Calculated properties

Crystal, Space group, Case, Method, Result
SrCaFeGeO6, #216, -, r2SCAN, "near-Fermi-level density of states (DOS, window half-width ≈ 0.2 eV) 0.155 states/eV per atom; spin polarization around the Fermi energy 99.20 %; highest spin magnetic moment among all atomic sites 3.440 μ_B"
La2Pt8NiPd, P6/mmm, -, PET-OMAD-S (machine-learned potential), volume 17.9 Å3/atom
Ba2CaSe3, P-3m1, -, r2SCAN, formation energy per atom -2.33 eV per atom
Sr3Bi2S4Te2, R-3m, -, HSE06+D3(BJ), lowest optical phonon frequency at Γ (imaginary shown as negative) 26.24 cm-1
Fe4CoPd3B4, #38, -, r2SCAN, volume 10.3 Å3/atom
alpha-AgAlO2, -, "uniaxial ε_[11-20] = +1.5%, ε⊥ = 0", HSE06, average nearest-neighbor distance 1.964 angstrom; distance from oxygen to the closest atom in its first coordination shell 1.918 angstrom; longest O bond length in the first coordination shell 2.105 angstrom
CsO2Cl, #63, -, mTASK, harmonic mean of the directional hole effective masses 2.956 m₀
Ge2Ga2Te5, #164, -0.5% isotropic strain within the (0001) plane, optB88-vdW, "near-Fermi-level density of states (DOS, window half-width ≈ 0.2 eV) 0.355 states/eV per atom"